Calculated properties

Q: What does PBEsol on HSE06 geometries give for the Zn_{Si}-Cu_{i} complex in Si (charge 0, spin 1/2, about Cs symmetry, nucleus: Si with 4 Si at 2.35 to 2.36 Å, 3.81 Å from the atom with the most spin, mean of 2 alike) (remark: the isotropic part lacks core polarization)?
A: The isotropic ²⁹Si hyperfine parameter A_iso is -4.88 MHz and the silicon-29 dipolar hyperfine coupling constant (A∥ − A_iso)/2 is -2.15 MHz.

Q: What does HSE06 on r²SCAN+rVV10 geometries give for a slab model of the orthorhombic Pca21 Hf0.5Zr0.5O2 (011) surface (free-standing, 8 cation layers) (polar axis c, Hf and Zr in alternate planes, at +1.5% biaxial strain, with 1 × (OH⁻ added on the positive face and H⁺ added on the negative face) per 39 Å² cell) (remark: this method missed its lab check; sensitive to the arrangement of H; the k-mesh can miss a band edge)?
A: The bulk-referenced IP on the positive side of the polarization is 8.21 eV and the depth of the bulk valence band maximum below the vacuum level of the negative polar face is 6.58 eV.

Task: estimate the HSE06 on r²SCAN geometries result for an O atom (bonded to 3 In; 2.98 Å from the defect) at an O vacancy holding one H (charge -1; as H on metal; the missing O was bonded to 3 In and 1 Ga; nearest metals In at 2.0 Å, Ga at 2.1 Å, In at 2.5 Å, In at 3.3 Å and In at 3.6 Å) in a-In-Ga-O (cation ratio In:Ga = 3:1) (remark: such values missed their lab check; a learned potential made the glass; it may ionize in a larger cell; metals trap two of the electrons, and in HSE06 such forms are almost never as stable as charge +1; includes a lasting rearrangement of the glass).
Answer: ¹⁷O C_Q 5.85 MHz

Q: What does rev-vdW-DF2//r²SCAN+rVV10 give for the reaction AcOH → OAc* + H* (by O-H scission; AcOH = acetic acid) on bare (111) face of platinum (1.07 nm² supercell) (remark: not checked against measurements; its electronic state is in doubt)?
A: The energy of the adsorbed products relative to the separated reactants is -0.61 eV.

Q: What does HISS give for the N_O defect in melt-quenched amorphous InGaZnO4 (quench rate: 270 K/ps) (O site originally coordinated by two Ga (1.83, 1.99 Å) and two In (2.21, 2.45 Å), Fermi level at the CBM, relative to ½N2 and ½O2) (remark: a learned potential made the glass; not checked against measurements, and a related check on crystals missed; a single hole may be bound too weakly; one site in one model; may include the glass's own relaxation)?
A: The energy required to form the defect in charge state 0 is 4.90 eV.

Q: What does ωB97X-D3(BJ) give for gaseous TiF2(NH3) (name: amminedifluorotitanium)?
A: The Ti–F interatomic distance (central atom to ligand) is 1.841 Å, the titanium–nitrogen distance is 2.230 Å, the F–Ti–F angle is 152 degrees, the narrowest F–Ti–N angle is 103 degrees and the largest fluorine–titanium–nitrogen bond angle is 106 degrees.

Q: What does RPBE//rev-vdW-DF2 give for the elementary step BH2N(C(CH3)(NCH(CH3)2))(CH(CH3)2)* → BHN(C(CH3)(NCH(CH3)2))(CH(CH3)2)* + H* over Co(0001) (remark: the reactant is unbound in this method, so this means little)?
A: The reaction barrier measured from the adsorbed reactant is 0.87 eV.

Task: estimate the HSE06 ΔSCF on r²SCAN geometries result for the V_{P}-H_{i} complex in InP (charge 0, atom: In with 3 P at 2.59 to 2.72 Å and 1 In at 3.07 Å, 2.2 Å from the defect) (remark: such values missed their lab check, which had only other elements; one k-point can split like atoms by about 0.3 eV).
Answer: In 3d XPS chemical shift relative to the defect-free host -0.15 eV

Q: What does r²SCAN+rVV10 give for the reaction As-Se + H2O → As-OH + H-Se of one molecule with one As-Se bond in As2Se3 in non-crystalline form (bond with the minimum transition-state energy among those sampled) (remark: barely checked against measurements; a learned potential made the glass; probably about 0.2 eV too low, to judge by coupled cluster on molecules; the molecule may have easier ways to react)?
A: The activation energy relative to the molecule's lowest-energy state next to the bond is 0.65 eV.

Q: What does B3LYP-D4/C-PCM give for the second intermediate in the aqueous cleavage of the Mo-O bond of MoO2(OH)-OMoO2OH (a cluster model of MoO3) by two HF (3 further explicit waters, etchant at 1 mol/L, its parts already together, a path on which the metal first binds the new group; at this point: with the bond whole and a new group other than water on the metal)?
A: The Mo-O bond distance (bond to the leaving group) is 1.983 Å.

Task: estimate the r²SCAN+rVV10 result for a free-standing (101) slab of tetragonal (P42/nmc) ZrO2 with 6 cation layers (indexing cell: 3.6 × 3.6 × 5.2 Å, surfaces: bare, defects per 45 Å² cell: 2 Gd_Zr and 1 V_O, dopant position: outermost cation layer) (remark: not checked against measurements; the k-mesh can miss a band edge; 4f levels left out).
Answer: ionization energy of the surface near the dopants 6.86 eV, ionization potential on the side away from the dopants 6.99 eV, EA (surface nearest the dopants) 2.77 eV, depth of the conduction band minimum below the vacuum level of the far face 2.89 eV and calculated energy band gap (counting any surface states) 4.09 eV

Q: What does r²SCAN give for Li-In co-doped wurtzite ZnO with 4.17% Li and 4.17% In on the cation sites (cell relaxed to zero stress, single Zn44Li2In2O48 SQS, all units switched together via the layered hexagonal phase) (remark: the same calculation in r2SCAN+rVV10 missed its lab check; real films switch at far lower fields)?
A: The intrinsic coercive field from the maximum slope of the switching path, forward is 15.8 MV/cm and the intrinsic switching field from the maximum slope of the energy path, backward is 15.4 MV/cm.

Q: What does one-shot HSE06 on r²SCAN+rVV10 orbitals and geometries give for an unsupported 4-cation-layer ZrO2 (001) slab cleaved from the monoclinic P21/c phase (F substituted for O at 2 F per O, 2 O replaced per 27 Å² on each face) (remark: not checked against measurements; the k-mesh can miss a band edge)?
A: The ionization energy averaged over both surfaces is 10.25 eV, the E_ea averaged over the two sides is 4.55 eV and the calculated energy band gap (counting any surface states) is 5.70 eV.

Q: What does LAK on r²SCAN geometries give for a Zn atom (neighbours O at 2.00, 2.01, 2.05, 2.07 and 2.30 Å; H at 1.75 Å; nearest metal Ga at 2.99 Å; 1.75 Å from the defect) at interstitial H (charge 0; as H on metal; nearest metals Zn at 1.7 Å, Ga at 2.1 Å, Ga at 2.6 Å, Ga at 2.7 Å and Ga at 3.1 Å) in a-In–Ga–Zn–O with cation ratio In:Ga:Zn = 1:4:1 (remark: a learned potential made the glass; the isotropic part lacks core polarization; this form is never the stable one in HSE06)?
A: The contact hyperfine coupling to the Zn-67 nucleus is -11.7 MHz, the ⁶⁷Zn hyperfine coupling A_xx (smallest-magnitude principal value) is 11.2 MHz, the intermediate-magnitude ⁶⁷Zn A-tensor principal component is -20.5 MHz and the largest-magnitude principal value of the ⁶⁷Zn hyperfine tensor is -25.9 MHz.

Task: estimate the HSE06 result for interstitial O next to interstitial O in beta-Si3N4 in P63/m (charge -1, spin 1/2, about C1 symmetry, nucleus: O with 2 Si at 1.59 to 1.79 Å, part of the defect, 2.64 Å from the atom with the most spin).
Answer: ¹⁷O A_iso 0.75 MHz, A_dip(¹⁷O) (A∥ = A_iso + 2A_dip) 0.21 MHz, eQV_zz/h at the ¹⁷O nucleus 4.43 MHz, quadrupole asymmetry parameter 0.51, spin density integrated over the atom's Voronoi cell -0.004 electrons and l = 1 component of the spin population in the atom's PAW sphere -0.003 electrons

Task: estimate the RPBE on r²SCAN geometries result for iridium in place of an molybdenum atom in amorphous MoN (averaged over sites) (remark: not checked against measurements; a learned potential made the glass).
Answer: substitution energy relative to bulk Ir and bulk Mo 1.98 eV